Crystal & Space group & System & Functional & Result \\
\hline
niobium arsenide & I4$_{1}$md, tetragonal & free-standing (001) nanofilm (thickness 1.18 nm), 8-atomic-layer slab, asymmetric termination, ordered Cl adsorption on the Nb-terminated top side at a coverage of 8.3 × 10¹⁴ atoms/cm² & DFT-r2SCAN & perpendicular offset Δz of Cl above the highest-lying atom of the film 1.87 Å; shortest Cl(ads)–Nb interatomic distance 2.55 Å \\
copper dialuminide & I4/mcm, tetragonal & free-standing (110) nanofilm (thickness 0.57 nm), 5-layer slab, Al-terminated on both sides, outermost Al–Al interlayer spacing 1.35 Å before relaxation, ordered Cl adlayer on the top surface at 4.9 atoms/nm² & DFT-r2SCAN & perpendicular offset Δz of Cl above the highest-lying atom of the film 1.81 Å; shortest Cl(ads)–Al interatomic distance 2.34 Å \\
molybdenum & Im$\bar{3}$m, cubic & free-standing (100) nanofilm (thickness 0.63 nm), 4 layers of atoms, upper face decorated with ordered chlorine adatoms at an areal density of 10.1 nm⁻² & DFT-r2SCAN & perpendicular offset Δz of Cl above the highest-lying atom of the film 1.86 Å; shortest Cl(ads)–Mo interatomic distance 2.40 Å \\